Relaxed structures from a DFT study of interstitial Cu at the Al core of the perfect 60° dislocation in AlAs (F-43m)

They can include metastable forms and reference structures, such as a clean host or a free molecule. Learned potentials proposed many of the starting structures, and made any amorphous part.

The defect in the dipole's cell (Al288As288Cu, charge +1), relaxed in r2SCAN:
577
Lattice="18.933 -19.7561 -0.9002 22.6942 19.7561 0.4501 0 0 16.0645" pbc="T T T"
As 24.81 -0.418 -0.278
As 22.999 -3.707 -0.027
Al 18.323 -2.872 -0.031
Al 25.284 -2.844 -0.043
As 20.873 -6.994 0.143
As 27.938 -6.966 0.147
Al 23.172 -6.169 0.106
As 16.086 -3.747 0.067
As 30.365 -3.381 0.115
As 20.667 -16.875 0.214
Al 23.041 -16.043 0.209
As 23.203 -13.571 0.231
Al 25.563 -12.789 0.24
As 25.612 -10.285 0.213
Al 20.937 -9.458 0.212
Al 16.263 -6.19 0.218
Al 30.394 -6.062 0.224
Al 16.144 -16.05 0.273
As 16.291 -13.596 0.332
Al 18.595 -12.75 0.266
As 18.633 -10.291 0.265
Al 27.971 -9.542 0.267
Al 14.07 -9.487 0.391
As 14.007 -7.061 0.398
Al 11.621 -3.01 0.429
As 11.115 -0.629 0.356
As 11.782 -10.303 0.518
Al 33.028 -2.748 0.478
Al 9.46 -6.376 0.628
As 40.482 -0.437 0.617
As 7.14 -7.061 0.737
Cu 28.359 -4.647 0.705
As 33.591 -0.346 0.713
Al 35.994 0.445 0.652
As 9.449 -3.993 0.757
As 36.528 2.861 0.789
Al 5.166 -2.843 0.892
Al 34.492 7.043 0.906
Al 32.191 3.952 0.954
As 32.172 6.349 1.009
As 5.744 -0.429 1.087
Al 8.183 0.336 1.083
Al 1.225 0.446 1.057
As 8.854 2.755 1.132
As 29.925 3.125 1.067
Al 29.845 10.285 1.113
Al 11.356 3.452 1.244
As 11.332 6.005 1.227
Al 27.582 7.084 1.178
As 13.679 9.449 1.237
As 27.543 9.505 1.204
As 25.328 6.19 1.298
Al 13.664 6.923 1.294
As 20.683 9.448 1.329
Al 16.028 10.27 1.307
Al 22.991 10.291 1.301
As 23.048 12.749 1.334
As 16.097 12.76 1.31
Al 25.355 13.609 1.292
As 16.247 2.843 1.42
Al 18.554 3.686 1.45
Al 25.455 3.748 1.357
As 18.411 6.153 1.364
Al 20.72 6.985 1.356
Al 18.46 13.567 1.353
As 18.663 16.032 1.416
As 25.537 16.062 1.375
Al 21.043 16.886 1.421
As 14.411 -0.528 1.519
As 23.215 2.863 1.456
Al 16.652 0.391 1.623
As 21.352 -0.436 1.709
As 28.257 -0.332 1.729
Al 23.609 0.428 1.696
As 19.513 -3.714 2.001
As 26.577 -3.632 2.032
Al 21.785 -2.87 1.957
Al 30.263 0.938 2.006
As 24.369 -6.987 2.135
Al 19.698 -6.169 2.146
Al 14.912 -2.914 2.055
Al 29.012 -2.663 2.144
Al 19.555 -16.037 2.23
Al 22.053 -12.748 2.241
As 22.102 -10.278 2.223
Al 24.429 -9.469 2.218
As 17.42 -7.013 2.226
Al 26.68 -6.173 2.193
As 17.223 -16.901 2.27
As 19.725 -13.576 2.267
As 29.137 -10.34 2.294
Al 17.491 -9.462 2.278
As 31.502 -6.903 2.286
Al 15.194 -12.74 2.354
As 15.205 -10.303 2.385
Al 12.861 -6.264 2.423
Al 33.889 -6.151 2.42
As 12.736 -3.847 2.418
Al 10.632 -9.533 2.547
As 34.063 -3.668 2.499
Al 36.503 -2.864 2.536
As 10.603 -7.132 2.611
Al 39.413 0.425 2.635
As 37.035 -0.439 2.651
Al 6.052 -6.215 2.767
Al 8.445 -3.107 2.803
Al 32.661 0.702 2.764
Al 35.524 3.787 2.816
As 6.132 -3.782 2.877
As 33.229 3.068 2.935
As 35.594 6.212 2.895
Al 31.034 7.111 3.039
As 9.012 -0.733 3.107
As 2.298 -0.411 3.061
Al 4.678 0.439 3.091
As 5.243 2.87 3.115
Al 7.676 3.62 3.138
Al 28.775 3.913 3.105
As 30.998 9.516 3.1
As 7.787 6.117 3.156
As 28.74 6.318 3.169
Al 10.163 6.879 3.222
Al 12.525 10.314 3.233
Al 26.413 10.317 3.229
As 12.662 2.728 3.283
As 14.884 6.128 3.322
Al 24.173 7.013 3.312
As 17.196 9.444 3.324
As 24.127 9.462 3.301
Al 19.527 10.269 3.339
As 26.442 12.754 3.284
Al 13.127 0.262 3.428
As 26.606 2.914 3.369
Al 14.987 3.639 3.391
As 21.89 6.162 3.368
Al 17.216 6.965 3.361
As 19.597 12.737 3.359
Al 21.928 13.58 3.352
As 22.134 16.039 3.42
Al 24.474 16.915 3.398
As 19.765 2.861 3.479
Al 22.043 3.707 3.451
As 17.879 -0.44 3.676
As 24.824 -0.43 3.744
Al 20.145 0.416 3.68
Al 27.043 0.51 3.705
As 23.02 -3.708 3.993
Al 18.323 -2.872 3.986
Al 23.179 -6.174 4.142
As 16.086 -3.747 4.083
Al 25.312 -2.85 4.066
As 20.667 -16.874 4.231
Al 23.041 -16.042 4.226
As 23.204 -13.571 4.248
As 25.618 -10.284 4.231
Al 20.937 -9.458 4.231
As 20.876 -6.993 4.162
As 27.971 -6.923 4.192
Al 16.263 -6.19 4.235
Al 30.307 -5.988 4.248
As 30.371 -3.412 4.178
Al 16.141 -16.051 4.29
As 16.291 -13.596 4.348
Al 25.563 -12.782 4.258
Al 18.595 -12.75 4.283
As 18.634 -10.291 4.281
Al 27.957 -9.453 4.273
Al 14.07 -9.487 4.407
As 14.007 -7.061 4.414
Al 11.621 -3.01 4.445
As 11.115 -0.629 4.372
As 11.782 -10.303 4.534
Al 32.919 -2.746 4.483
Al 9.46 -6.376 4.644
As 40.483 -0.437 4.634
As 33.583 -0.354 4.731
Al 35.982 0.441 4.67
As 7.14 -7.061 4.753
As 9.448 -3.993 4.774
As 36.526 2.858 4.805
Al 5.165 -2.843 4.908
Al 34.491 7.043 4.923
Al 32.19 3.95 4.971
As 32.172 6.348 5.026
As 5.744 -0.429 5.103
Al 8.183 0.336 5.099
Al 1.225 0.446 5.075
As 8.854 2.755 5.149
As 29.927 3.116 5.081
Al 29.845 10.285 5.129
As 11.333 6.003 5.248
Al 27.582 7.085 5.195
As 27.543 9.505 5.221
Al 11.356 3.451 5.262
As 25.327 6.192 5.315
Al 13.664 6.925 5.312
As 13.679 9.449 5.261
As 20.683 9.448 5.346
Al 16.027 10.27 5.327
Al 22.991 10.292 5.317
As 16.098 12.758 5.335
Al 25.355 13.609 5.308
As 16.247 2.843 5.436
Al 25.455 3.749 5.375
As 18.411 6.153 5.381
Al 20.72 6.985 5.373
As 23.048 12.749 5.35
Al 18.459 13.566 5.372
As 18.668 16.031 5.44
As 25.537 16.062 5.392
Al 21.045 16.885 5.44
As 14.411 -0.527 5.535
As 23.216 2.861 5.47
Al 18.554 3.687 5.466
Al 16.652 0.391 5.64
As 21.355 -0.438 5.724
As 28.267 -0.359 5.748
Al 23.613 0.426 5.715
As 19.514 -3.714 6.014
Al 21.789 -2.874 5.976
Al 30.256 0.929 6.031
As 26.631 -3.658 6.064
Al 14.912 -2.914 6.071
Al 28.971 -2.749 6.116
Al 19.555 -16.036 6.246
As 22.106 -10.275 6.239
Al 24.433 -9.461 6.23
As 17.42 -7.013 6.242
As 24.399 -6.979 6.156
Al 19.698 -6.17 6.164
Al 26.723 -6.143 6.182
As 17.222 -16.902 6.286
As 19.726 -13.576 6.283
Al 22.054 -12.745 6.257
As 29.125 -10.327 6.29
Al 17.49 -9.462 6.295
As 31.48 -6.884 6.281
Al 15.194 -12.741 6.37
As 15.205 -10.303 6.401
Al 12.861 -6.265 6.439
Al 33.867 -6.137 6.431
As 12.736 -3.847 6.434
As 34.04 -3.655 6.49
Al 36.481 -2.864 6.548
Al 10.632 -9.533 6.563
As 10.603 -7.132 6.627
As 37.031 -0.441 6.666
Al 39.409 0.424 6.65
Al 6.053 -6.216 6.783
Al 8.445 -3.107 6.819
Al 32.658 0.701 6.78
Al 35.523 3.786 6.832
As 6.132 -3.783 6.893
As 35.593 6.211 6.911
As 33.229 3.067 6.952
As 9.012 -0.733 7.123
As 2.298 -0.411 7.077
Al 4.679 0.44 7.108
As 5.244 2.871 7.131
Al 28.776 3.91 7.118
Al 31.033 7.11 7.055
As 30.998 9.516 7.116
Al 7.676 3.623 7.154
As 7.788 6.119 7.171
As 28.741 6.316 7.184
Al 10.16 6.896 7.235
Al 12.508 10.332 7.244
Al 26.413 10.317 7.245
As 12.662 2.728 7.3
As 14.884 6.128 7.34
Al 24.173 7.014 7.328
As 17.196 9.444 7.342
As 24.127 9.462 7.317
As 26.442 12.754 7.3
Al 13.127 0.262 7.444
As 26.608 2.91 7.383
Al 14.987 3.639 7.408
As 21.89 6.161 7.383
Al 17.215 6.965 7.378
Al 19.527 10.269 7.356
As 19.597 12.737 7.377
Al 21.928 13.58 7.369
As 22.136 16.039 7.439
Al 24.475 16.916 7.415
As 19.765 2.861 7.495
Al 22.043 3.706 7.466
As 17.879 -0.441 7.691
Al 20.145 0.415 7.694
Al 27.042 0.501 7.707
As 24.82 -0.43 7.76
As 23.019 -3.707 8.01
Al 18.324 -2.872 8
Al 25.321 -2.861 8.021
Al 23.184 -6.171 8.148
As 16.086 -3.747 8.098
As 20.667 -16.875 8.246
Al 23.04 -16.041 8.241
As 25.62 -10.282 8.245
Al 20.938 -9.457 8.245
As 20.88 -6.993 8.177
As 27.973 -6.922 8.205
As 30.359 -3.423 8.181
Al 16.14 -16.052 8.306
As 23.205 -13.57 8.264
Al 25.563 -12.779 8.272
Al 18.595 -12.75 8.298
As 18.634 -10.291 8.297
Al 27.961 -9.447 8.28
Al 16.262 -6.19 8.25
Al 30.308 -5.991 8.263
As 16.291 -13.597 8.364
Al 14.069 -9.488 8.424
As 14.006 -7.061 8.43
As 11.115 -0.629 8.388
Al 11.621 -3.01 8.46
Al 32.906 -2.756 8.487
As 11.782 -10.304 8.55
As 40.481 -0.437 8.649
Al 9.46 -6.377 8.66
As 33.581 -0.361 8.745
Al 35.977 0.439 8.684
As 7.14 -7.061 8.769
As 9.448 -3.994 8.79
As 36.525 2.856 8.821
Al 5.166 -2.843 8.925
Al 34.491 7.043 8.939
Al 32.19 3.95 8.987
As 32.171 6.347 9.042
As 5.745 -0.429 9.119
Al 8.184 0.337 9.115
Al 1.224 0.446 9.09
As 29.927 3.115 9.097
Al 29.846 10.285 9.145
As 8.854 2.756 9.165
Al 27.582 7.084 9.21
As 27.543 9.504 9.237
Al 11.356 3.456 9.277
As 11.331 6.008 9.259
As 25.328 6.191 9.33
Al 13.661 6.931 9.325
As 13.673 9.457 9.269
Al 16.021 10.275 9.34
Al 22.991 10.292 9.334
As 16.089 12.764 9.343
Al 25.356 13.609 9.324
Al 25.455 3.749 9.387
As 18.411 6.153 9.397
Al 20.72 6.985 9.388
As 20.684 9.448 9.362
As 23.049 12.749 9.367
Al 18.452 13.568 9.385
As 25.538 16.062 9.409
As 16.247 2.843 9.452
As 23.215 2.863 9.486
Al 18.554 3.686 9.481
As 18.659 16.033 9.45
Al 21.039 16.885 9.454
As 14.411 -0.528 9.551
As 21.352 -0.437 9.739
Al 16.652 0.391 9.655
Al 23.611 0.428 9.724
As 28.265 -0.361 9.756
As 19.512 -3.714 10.03
Al 21.787 -2.874 9.985
Al 30.255 0.923 10.038
As 26.619 -3.654 10.064
Al 14.911 -2.915 10.086
Al 28.96 -2.756 10.112
Al 24.433 -9.459 10.241
As 24.398 -6.979 10.168
Al 19.697 -6.169 10.176
Al 26.721 -6.136 10.183
As 17.222 -16.902 10.302
Al 19.554 -16.036 10.262
As 19.726 -13.576 10.299
Al 22.054 -12.745 10.272
As 22.106 -10.275 10.254
As 29.124 -10.327 10.303
Al 17.49 -9.463 10.31
As 17.419 -7.013 10.257
As 31.482 -6.888 10.297
Al 15.194 -12.741 10.386
As 15.205 -10.304 10.417
Al 33.867 -6.137 10.445
As 12.735 -3.847 10.45
Al 12.861 -6.265 10.455
As 34.035 -3.655 10.501
Al 10.632 -9.534 10.579
As 10.602 -7.133 10.643
Al 36.477 -2.865 10.561
As 37.031 -0.442 10.68
Al 39.408 0.424 10.665
Al 6.053 -6.215 10.8
Al 8.445 -3.106 10.835
Al 32.657 0.7 10.79
Al 35.522 3.786 10.847
As 6.133 -3.782 10.909
As 35.593 6.21 10.927
As 33.228 3.065 10.968
As 9.012 -0.733 11.139
As 2.298 -0.411 11.092
Al 4.679 0.44 11.123
As 5.244 2.871 11.147
Al 28.777 3.909 11.133
Al 31.034 7.11 11.071
As 30.997 9.515 11.133
Al 7.676 3.624 11.169
As 7.788 6.119 11.186
As 28.741 6.315 11.2
Al 10.16 6.897 11.249
As 12.662 2.73 11.315
Al 24.173 7.013 11.343
As 24.128 9.462 11.333
Al 12.508 10.331 11.258
Al 26.414 10.317 11.261
As 26.443 12.753 11.316
As 26.606 2.913 11.397
Al 14.987 3.64 11.422
As 14.884 6.129 11.352
As 21.89 6.163 11.399
Al 17.215 6.966 11.392
As 17.194 9.446 11.354
Al 19.526 10.27 11.37
As 19.595 12.737 11.389
Al 21.927 13.58 11.383
Al 24.473 16.916 11.43
Al 13.127 0.263 11.46
As 19.764 2.861 11.511
Al 22.042 3.708 11.48
As 22.134 16.039 11.452
As 17.878 -0.44 11.707
Al 20.143 0.416 11.708
Al 27.037 0.504 11.709
As 24.815 -0.427 11.772
As 23.013 -3.707 12.024
Al 18.321 -2.872 12.014
Al 25.312 -2.858 12.012
As 16.084 -3.748 12.114
As 20.875 -6.994 12.191
As 27.971 -6.923 12.211
Al 23.177 -6.171 12.154
As 30.355 -3.421 12.187
As 20.667 -16.875 12.262
Al 16.14 -16.051 12.322
Al 23.041 -16.042 12.256
As 23.204 -13.57 12.279
Al 25.563 -12.781 12.287
Al 18.595 -12.75 12.314
As 18.634 -10.291 12.313
As 25.618 -10.284 12.258
Al 20.938 -9.458 12.26
Al 27.956 -9.449 12.288
Al 16.262 -6.19 12.265
Al 30.302 -5.986 12.266
As 16.291 -13.597 12.38
Al 14.069 -9.488 12.439
As 14.006 -7.061 12.446
As 11.115 -0.629 12.404
Al 11.622 -3.009 12.477
Al 32.903 -2.75 12.495
As 11.782 -10.304 12.567
Al 9.461 -6.376 12.677
As 40.482 -0.437 12.664
Al 35.979 0.439 12.698
As 7.14 -7.061 12.785
As 9.449 -3.993 12.806
As 33.582 -0.36 12.758
As 36.525 2.856 12.837
Al 5.166 -2.843 12.94
Al 32.19 3.949 13.003
Al 34.491 7.042 12.955
As 5.744 -0.429 13.135
Al 8.184 0.336 13.131
Al 1.225 0.446 13.105
As 29.926 3.116 13.114
As 32.171 6.346 13.058
As 8.854 2.755 13.18
Al 27.582 7.084 13.226
Al 29.846 10.285 13.161
Al 11.356 3.454 13.293
As 11.332 6.007 13.273
As 25.328 6.191 13.346
Al 13.663 6.926 13.34
As 13.676 9.451 13.281
As 27.543 9.504 13.253
Al 22.991 10.291 13.349
Al 25.355 13.609 13.34
Al 25.454 3.749 13.402
As 18.411 6.154 13.412
Al 20.72 6.985 13.404
As 20.683 9.448 13.377
Al 16.024 10.272 13.355
As 23.048 12.749 13.382
As 16.094 12.762 13.355
Al 18.457 13.567 13.4
As 25.537 16.062 13.424
As 16.247 2.843 13.468
As 23.213 2.866 13.501
Al 18.554 3.687 13.497
As 18.661 16.032 13.461
Al 21.041 16.886 13.469
As 14.411 -0.528 13.567
Al 16.652 0.391 13.671
Al 23.606 0.432 13.735
As 21.35 -0.435 13.754
As 28.257 -0.351 13.766
As 19.507 -3.714 14.045
Al 21.779 -2.872 13.997
Al 30.256 0.924 14.05
As 26.608 -3.655 14.082
Al 14.912 -2.914 14.103
Al 28.945 -2.737 14.097
As 24.382 -6.982 14.18
Al 19.696 -6.169 14.191
Al 26.695 -6.143 14.166
As 17.223 -16.901 14.317
Al 19.555 -16.037 14.278
As 19.726 -13.576 14.315
Al 22.054 -12.747 14.287
As 22.106 -10.276 14.271
As 29.128 -10.329 14.313
Al 17.49 -9.463 14.326
Al 24.432 -9.463 14.252
As 17.418 -7.014 14.273
As 31.499 -6.901 14.284
Al 15.193 -12.742 14.401
As 15.204 -10.304 14.433
Al 12.861 -6.264 14.471
Al 33.884 -6.143 14.46
As 12.736 -3.847 14.466
As 34.042 -3.659 14.505
Al 10.632 -9.533 14.595
Al 36.491 -2.863 14.575
As 10.603 -7.132 14.66
As 37.034 -0.44 14.695
Al 39.412 0.425 14.68
Al 6.052 -6.215 14.816
Al 32.659 0.696 14.802
As 6.132 -3.782 14.925
Al 8.445 -3.107 14.851
Al 35.521 3.785 14.863
As 35.593 6.21 14.943
As 33.227 3.063 14.985
As 2.298 -0.411 15.109
Al 4.678 0.439 15.139
Al 28.776 3.912 15.149
Al 31.033 7.111 15.087
As 30.997 9.516 15.149
As 9.012 -0.733 15.155
As 5.244 2.871 15.163
Al 7.676 3.621 15.185
As 7.787 6.118 15.201
As 28.741 6.317 15.216
As 12.662 2.729 15.331
Al 10.161 6.887 15.265
As 24.127 9.462 15.349
Al 12.518 10.315 15.274
Al 26.413 10.317 15.277
As 26.442 12.753 15.332
As 26.606 2.914 15.415
Al 14.987 3.639 15.439
As 14.884 6.128 15.369
As 21.89 6.162 15.416
Al 17.215 6.965 15.409
Al 24.173 7.013 15.359
As 17.196 9.444 15.369
Al 19.527 10.269 15.386
As 19.597 12.737 15.405
Al 21.928 13.58 15.399
Al 24.474 16.915 15.446
Al 13.127 0.262 15.476
As 19.764 2.862 15.527
Al 22.043 3.707 15.498
As 22.134 16.039 15.467
As 17.879 -0.44 15.724
Al 20.144 0.416 15.725
Al 27.034 0.506 15.724
